Computed values

(101)-oriented alpha-cristobalite SiO2 with 4.9 Q3 Si-OH surface sites per nm², band of the bend of OH bonded to Hf and Si (the higher in wavenumber of 2 such; one mode per cell) at the reacting site after the step Hf-O-H* + InMe3 → Hf-O-InMe2* + CH4 (earlier: HfCl4 binds at O-H and loses Cl as HCl, then H2O replaces the grafted group's Cl with OH, releasing HCl (three times)), supercell cross-section 1.6 nm² by rev-vdW-DF2 (remark: such values missed their lab check in r2SCAN+rVV10; the product may have lower forms) -> harmonic frequency 950 cm⁻¹